Task: estimate the r2SCAN+D3(BJ) result for ordered HfSSe$_{0.75}$Te$_{0.25}$ (P3m1, trigonal).
Answer: ΔH$_f$ -1.64 eV per atom

Q: What does r2SCAN+D4 give for ordered Bi$_2$S$_{1.5}$Te$_{1.5}$ (R3m, rhombohedral) (remark: doubtful: it includes the strain energy of another functional's geometry)?
A: The ΔH$_f$ is -0.37 eV per atom.

Q: What does LDA give for Cu2ZnGeSe4 (Pmn21)?
A: The ΔH$_f$ is -0.22 eV per atom.

Q: What does PBEsol give for SrMg$_2$Sb$_2$O$_8$ (R$\bar{3}$, rhombohedral)?
A: The ΔH$_f$ is -2.02 eV per atom.